Simulation summary

At the r2SCAN+rVV10 level, a free-standing (112) slab of tetragonal (P42/nmc) Hf0.5Zr0.5O2 with 8 cation layers (indices in the a, b, c = 3.6, 3.6, 5.2 Å setting, Hf/Zr alternating plane by plane, after adsorption of 3 HCl per side per 37 Å² cell) (remark: not checked against measurements; it may have no barrier to the lower form; only metastable) shows an avg. M–OH bond length (surface OH, bound to 3 cations) of 2.28 Å, an average q_Bader of surface OH bound to 3 cations of -0.70 e, an avg. M–H2O bond length (surface H2O, bound to 1 cation) of 2.17 Å and a mean QTAIM charge of surface H2O with 1 nearest-neighbour cation of 0.01 e.
At the r2SCAN+rVV10 level, a free-standing (101) slab of tetragonal (P42/nmc) HfO2 with 3 cation layers (indexed in a 3.6 × 3.6 × 5.2 Å basis, double-sided H2O adsorption, 4 per side per 45 Å² cell) (remark: not checked against measurements; it may have no barrier to the lower form; only metastable) shows an avg. M–OH bond length (surface OH, bound to 3 cations) of 2.35 Å, an average q_Bader of surface OH bound to 3 cations of -0.71 e, an avg. M–H2O bond length (surface H2O, bound to 1 cation) of 2.42 Å and a mean QTAIM charge of surface H2O with 1 nearest-neighbour cation of -0.02 e.